formula & space group & case & functional & substitution energy E$_{sub}$ [eV] \\
\hline
SrHfCO & R3m & P incorporated on the O sublattice ($\mathrm{P_{O}}$), 1 in every 7 substituted & PBE & 4.97 \\
Li$_2$ZrTeO$_6$ & R3 & Cu incorporated on the Li sublattice ($\mathrm{Cu_{Li}}$) (site 2 of 2), 1 in every 8 substituted & r2SCAN & 3.52 \\
BaTiO3 & Pmm2 & N substituting for O (site 2 of 3), under +0.8% of biaxial strain in the (100) plane, 1 in 24 & PBEsol & 5.16 \\
Hf$_4$CN$_3$ & R$\bar{3}$m & O incorporated on the N sublattice ($\mathrm{O_{N}}$) (site 1 of 2), 1 in every 12 substituted & r2SCAN & -1.17 \\